Simulation summary

At the TASK level, a-La2O3/a-SiO2 interface with a nearby oxygen vacancy (site in the amorphous La2O3 film, 3.1 Å off interface 1, CN = 4 (La)) (remark: one site in one model; the glass itself may hold the carrier; not converged with the cell's size; a charge may be bound only by the small cell; the same calculation in HSE06 missed its lab check) shows a -1/-2 trap level above the valence band edge of amorphous La2O3 of 4.77 eV.
According to HSE06 hybrid DFT, a-La2O3/a-HfO2 interface with a nearby oxygen vacancy (within non-crystalline HfO2, 0.5 Å from interface no. 1) (remark: one site in one model; the glass itself may hold the carrier; this method missed its lab check) has a 0/-1 trap level above the valence band edge of amorphous La2O3 of 4.29 eV and a -1/-2 trap level above the valence band edge of amorphous La2O3 of 4.41 eV.